Computed values

Pb2Zn3Se3Te2 [R3m], at 1 GPa | DFT-PBEsol | hole effective mass m_h* harmonically averaged over directions 0.406 m_e
Lu2SSe2 [Immm] | DFT-r2SCAN | hole effective mass m_h* harmonically averaged over directions 0.381 m_e